Calculated properties

## CH2NH2_ads → CH2NH_ads + H_ads on silicon-terminated TaSi2(10-12)
optB88-vdW//rev-vdW-DF2 results
remark: not checked against measurements; the surface itself rearranges
ΔE of reaction with adsorbates at infinite separation: -0.09 eV

## bare (110)-oriented molybdenum surface, ordered monolayer of the carboxylic acid C13H26O2 (R-COOH → RCOO* + ½ H2, R = dodecyl), surface density 4.09 molecules per nm², 2 in each cell
BEEF-vdW on rev-vdW-DF2 geometries results
remark: not checked against measurements
work function of the unfunctionalized surface: 4.80 eV

## monoclinic Ga2O3, C at an interstitial site (C_i), charge +2, C1 symmetry, local vibrational mode: the 2nd highest of 3, mainly a stretch of O-C
PBEsol at r2SCAN's lattice results
remark: its lab check passed, but had no case like this
harmonic vibrational frequency: 1281 1/cm

## aqueous conversion of [Pb(C5H7O2)(H2O)3]⁺ (roughly square pyramidal, singlet, ligand bound by 2 carbonyl O) to [Pb(C5H7O2)(H2O)2]⁺ (seesaw, singlet, ligand bound by 2 carbonyl O), balanced by liquid water; ligand, in any protonation state: acetylacetonate
r2SCAN-D4/SMD//B3LYP-D4 with no outer waters results
remark: not checked against measurements
standard ΔG at 25 °C: -4.0 kJ/mol

## Si–Si scission by HF2⁻(aq) at Si(OH)-Si in a Si(111) cluster model (corner site, H-terminated Si10 cage), with 3 extra explicit water molecules and 1 M etchant, via an associative route
ωB97M-V/SMD//B3LYP-D4 results
remark: this method missed its lab check; the change with temperature is unreliable
overall free-energy barrier ΔG‡ (80 °C, largest climb from the reactants or any earlier minimum): 85.3 kJ/mol
common logarithm of the transition-state theory (TST) rate per bond per second in 1 molar etchant at 80 °C: 0.3

## ZrCl4 on clean CoSi2(111) with a Si-Co-Si trilayer termination, coverage 0.91 per nm², reacted: split into ZrCl3 (on Co and Si) and Cl (on Co and Si), 1 Zr-Cl bond opened
vdW-DF2 results
remark: not checked against measurements; other products may be lower
adsorption energy of the reacted state relative to the gas-phase molecule (negative if exothermic): -0.52 eV

## monoclinic ZrO2, N incorporated on the O sublattice (NO), charge +2, spin 1/2, on the O site with 3 Zr at a mean 2.09 Å, about C1 symmetry, nucleus: O with 3 Zr at 2.07 to 2.18 Å, 2.63 Å from the atom with the most spin
DD-PBE0 on HSE06 geometries results
remark: the sign means little, as η is near 1
eQV_zz/h at the ¹⁷O nucleus: 0.58 MHz

## gaseous Mg(OH)⁻, singlet, anion of: hydroxomagnesium
ωB97X-D3(BJ) results
vibrational zero-point energy: 0.296 eV

## homogeneous gas reaction SiHCl3 + O → SiCl3 + OH (abstraction by O)
transition-state theory with Eckart tunneling on CCSD(T)//ωB97X-D3(BJ) results
remark: this method's rates of abstraction were about tenfold off measurements
log10 of the high-pressure-limit rate constant (cm³ molecule⁻¹ s⁻¹) at 100 °C: -14.5
log10 of the high-pressure-limit rate constant (cm³ molecule⁻¹ s⁻¹) at 200 °C: -13.8
log10 of the high-pressure-limit rate constant (cm³ molecule⁻¹ s⁻¹) at 300 °C: -13.3
log10 of the high-pressure-limit rate constant (cm³ molecule⁻¹ s⁻¹) at 400 °C: -13.0

## trigonal SiO2 in P3121, trigonal α-quartz lattice, (01-11)[2-1-10] shear loading, other strains unconstrained
GGA-PBEsol results
remark: the indices depend on the axes' setting, which may be turned 180° about c from the usual one
Cauchy shear stress at 21% shear strain: 8.52 GPa
Cauchy shear stress at 24.5% shear strain: 10.2 GPa
Cauchy shear stress at 28% shear strain: 11.2 GPa
Cauchy shear stress at 29.8% shear strain: 11.1 GPa
Cauchy shear stress at 31.5% shear strain: 10.7 GPa

## *CH3C(CH)O + *O → *CH3C(C)O + *OH on Ru(10-15)
harmonic transition-state theory on rev-vdW-DF2 results
remark: this method missed its lab check on barriers
log10 of the forward rate constant in site⁻¹ s⁻¹ at 200 °C and unit coverages: 1.4
log10 of the forward rate constant in site⁻¹ s⁻¹ at 300 °C and unit coverages: 3.5
log10 of the forward rate constant in site⁻¹ s⁻¹ at 400 °C and unit coverages: 5.0
base-10 logarithm of the per-site reverse rate constant in s⁻¹ at 300 °C and unit coverages: -0.7

## 4H-SiC in P63mc, vacancy of C, 4H polytype, charge -2, on the C site with 4 Si at 1.89 Å, atom: C with 4 Si at 1.85 to 2.14 Å, 3.0 Å from the defect
r²SCAN results
remark: the vacancy's electrons may be shared out unevenly
ground-state partial charge on carbon from Bader analysis: -2.64 e
defect-induced change in the Bader charge on carbon: 0.09 e

## polar orthorhombic (Pca21) ZrO2 with Se on 1.56% of the anion sites, stress-free, Zr32O63Se cell
r²SCAN results
mean static relative permittivity at constant strain: 26.8
static relative permittivity εr along the long axis a at constant strain: 22.9
clamped static relative permittivity along b: 29.0
static k value along the polar c axis at fixed strain: 28.5

## carbon incorporated interstitially at the coincidence phase boundary between (111)-oriented Al3Sc and N-terminated, (111)-oriented TiN, 1 solute per 0.87 nm², 1:4 surface unit cell match, twist angle 0°, TiN strain -3.4% and -3.4%
r²SCAN results
remark: not checked against measurements; an idealized interface, with no sites tried inside the TiN; the conductor would break within itself first
free-surface segregation energy from an interstitial site in bulk Al3Sc (negative if bound), solute on the TiN fracture surface: -0.88 eV

## W (110), bare, reaction Hf(NMe2)4 → C8H23HfN4* + H* (by C-H scission; Hf(NMe2)4 = tetrakis(dimethylamido)hafnium) at a full inhibitor layer of bis(dimethylamino)dimethylsilane (bound by SiMe2(NMe2)2 → SiC4H12N* + C2H6N*; 1.3 per nm²), 1.48 nm² supercell
r2SCAN+rVV10 results
remark: an unconfirmed saddle; the inhibitors move aside, over an unknown barrier
TS bond length of the reacting C–H pair: 1.58 Å
TS bond length of the reacting H–W pair: 1.87 Å
TS bond length of the reacting C–W pair: 2.39 Å

## interstitial H in amorphous In-Ga-Zn-O with an In:Ga:Zn atomic ratio of 1:3:6
HSE06 (relaxed in HSE06) results
remark: a learned potential made the glass; not checked against measurements
site-to-site standard deviation of the minimum single-hop proton migration barrier to another O, q = +1: 0.22 eV

## amorphous multicomponent oxide with In, Ga and Zn cations in a mole ratio of 1:1:2, Zn atom (bonded to 4 O; 3.91 Å from the defect) at interstitial H (charge -1; as a hydroxyl; nearest metals Zn at 2.4 Å, Zn at 2.4 Å, Zn at 2.5 Å, Ga at 2.8 Å and In at 3.0 Å)
HSE06 on r2SCAN geometries results
remark: such values missed their lab check; a learned potential made the glass; it may ionize in a larger cell; metals trap two of the electrons, and in HSE06 such forms are almost never as stable as charge +1
⁶⁷Zn quadrupole coupling constant (C_Q): 20.2 MHz

## reaction Ir(C2H4)2Cp(g) + 49/2 H2O2(g) → Ir(s) + 9 CO2(g) + 31 H2O(g)
r2SCAN+rVV10//rev-vdW-DF2 results
remark: this method missed its lab check, putting depositions too far uphill
ΔE_elec of reaction: -79.96 eV
reaction free energy at 200 °C with each gas at 1 bar: -89.69 eV
reaction free energy at 300 °C with each gas at 1 bar: -91.63 eV
reaction free energy at 400 °C with each gas at 1 bar: -93.51 eV

## clean 2×1-reconstructed Si(001) surface, band of the umbrella of GeH3 bonded to Si (one mode per cell) at the reacting site after the step GeH4(g) → GeH3* + H* (at the two atoms of one dimer (bare Si and bare Si)), cell area 2.4 nm²
rev-vdW-DF2 results
remark: the product may have lower forms
harmonic frequency: 753 1/cm

## Si-Si scission by HF(aq) (Si model cluster: SiH2(OH)-Si(OH)3), with 3 extra explicit water molecules and 1 M etchant, via an associative route
ωB97M-V/C-PCM//B3LYP-D4 results
remark: this method missed its lab check
overall free-energy barrier ΔG‡ (25 °C, largest climb from the reactants or any earlier minimum, even an off-pathway one): 84.5 kJ/mol
common logarithm of the transition-state theory (TST) rate per bond per second in 1 molar etchant at 25 °C: -2.0

## gaseous WHCl2⁺, triplet, cation of: dichlorohydridotungsten
ωB97X-D3(BJ) results
tungsten–hydrogen distance: 1.680 Å
distance from central W to ligand Cl: 2.163 Å
∠Cl–W–Cl: 140 °
Cl–W–H angle: 110 °

## C adlayer on the mixed Si/Ti-terminated Ti5Si3(0001) surface, surface cell area 1.44 nm²
optB88-vdW//rev-vdW-DF2 results
remark: not checked against measurements; the surface itself rearranges; its magnetic state may differ from rev-vdW-DF2's
adsorbate formation energy averaged over the layer, 4.9 nm⁻², with chemical potentials set by CH4(g) and H2(g): 0.23 eV
adsorbate formation energy averaged over the layer, 6.3 nm⁻², with chemical potentials set by CH4(g) and H2(g): 0.53 eV
adsorbate formation energy averaged over the layer, 10.4 nm⁻², with chemical potentials set by CH4(g) and H2(g): 1.05 eV
adsorbate formation energy averaged over the layer, 14.6 nm⁻², with chemical potentials set by CH4(g) and H2(g): 1.31 eV

## Langmuir–Hinshelwood step Al(N(CH3)2)* + H* → Al* + HN(CH3)2* on Al3Sc(111) (Al/Sc termination)
harmonic transition-state theory on rev-vdW-DF2 results
remark: this method missed its lab check on barriers; the saddle is only one stage's, and another may be higher; a lower path, on which other bonds change too, may exist; DFT didn't follow the whole path
log10 of the forward rate constant in site⁻¹ s⁻¹ at 200 °C and unit coverages: -2.4
log10 of the forward rate constant in site⁻¹ s⁻¹ at 300 °C and unit coverages: 0.2
log10 of the forward rate constant in site⁻¹ s⁻¹ at 400 °C and unit coverages: 2.1
base-10 logarithm of the per-site reverse rate constant in s⁻¹ at 300 °C and unit coverages: 3.0

## bare TiN(100) vs. amorphous SiO2 (4.1 OH nm⁻²), initial uptake of WCl5 with no inhibitor, precursor partial pressure 10 Pa
transition-state theory on optB88-vdW//r2SCAN+rVV10 (no better than guessing on published processes) results
remark: r2SCAN+rVV10 missed its lab check on sticking probabilities; first steps on ideal surfaces, not a film's selectivity; one patch of a glass that a learned potential made; the slab has a lower form; this approach missed its lab check on selectivity; uptake on TiN(100) may be too high
decimal log of the ratio of uptake rates on TiN(100) and on SiO2 at 250 °C: 0.1
decimal log of the ratio of uptake rates on TiN(100) and on SiO2 at 400 °C: 0.7
decimal log of the ratio of uptake rates on TiN(100) and on SiO2 at 550 °C: 1.2